Formula, Symmetry, System, Method, Remark, Result
rhombohedral perovskite lanthanum aluminum oxide, -, "vacancy–N complex (V_Al–N_O), lowest-energy structure taken separately for each charge", DD-r2SCAN, "rough, as the host's stress is far from linear; the pair may not be bound; not checked against measurements", linear pressure coefficient of ε(+1/-3) − E_VBM 9 meV/GPa; pressure coefficient of the depth of the (+1/-3) charge transition level below the conduction band edge -18 meV/GPa
α-quartz silicon dioxide, "P3221, trigonal", "C–C complex (C_Si–C_O), lowest-energy structure taken separately for each charge", r²SCAN, depends on the cell's size; not checked against measurements, linear pressure coefficient of ε(+1/0) − E_VBM 84 meV/GPa; pressure coefficient of the depth of the (+1/0) charge transition level below the conduction band edge 9 meV/GPa